DFT results

DFT-r2SCAN gives O4ScTa in I4_1/a, No. 88 a volume of 10.9 Å³ per atom.
r²SCAN+rVV10 predicts that As2GaGe2LiSi5 in P3m1, No. 156 has a volume of 21.1 Å³ per atom.